First-principles data

r²SCAN+rVV10 predicts that the reaction O-H* + Mo(NtBu)2(NMe2)2 → O-Mo(NtBu)2(NMe2)* + HNMe2 (first ligand exchange) on OH-terminated α-cristobalite SiO2(101), 4.9 single SiOH/nm² (1.63 nm² cell) has a length of the new Mo-O bond in the product of 1.94 Å.
r²SCAN+rVV10 gives the reaction Mo(cht)(CO)3 → Mo(cht)(CO)2* + CO (Mo(cht)(CO)3 = tricarbonyl(cycloheptatriene)molybdenum) on Cu2O(100) surface bearing 5.6 bridging OH groups per nm², representing the native oxide of copper (1.43 nm² cell) a length of the new Mo-O bond in the product of 2.26 Å.
r²SCAN+rVV10 gives the reaction O-H* + MoCl5 → O-MoCl4* + HCl on amorphous Al2O3 with 7.2 OH per nm² (1.11 nm² cell) (remark: one patch of a glass that a learned potential made; other bonds change too; the slab has a lower form) a length of the new Mo-O bond in the product of 1.71 Å.
r²SCAN+rVV10 gives the reaction MoO2Br2 → MoO2Br* + Br* on amorphous WO3 with 4.1 OH/nm² (model of the native oxide on W) (1.46 nm² cell) (remark: a structure isn't fully relaxed; one patch of a glass that a learned potential made) a length of the new Mo-O bond in the product of 1.85 Å and a length of the new Br-W bond in the product of 2.49 Å.
r²SCAN+rVV10 gives the reaction MoO2Cl2 → MoO2Cl* + Cl* on hydroxylated (0001) surface of wurtzite ZnO with 5.6 bridging OH groups per nm² (1.08 nm² cell) (remark: other bonds change too; the polar slab has an unscreened field) a length of the new Mo-O bond in the product of 1.76 Å and a length of the new Cl-Zn bond in the product of 2.57 Å.